PBEsol on rescaled r²SCAN geometries predicts that the H_i–S_Ru defect pair in Ru [P6$_3$/mmc, No. 194] (96-site supercell, pair distance 3.71 Å, no shared host neighbors, H coordinated to 6 Ru) (remark: not checked against measurements) has a binding energy of the complex (positive if association is favoured) of 0.042 eV.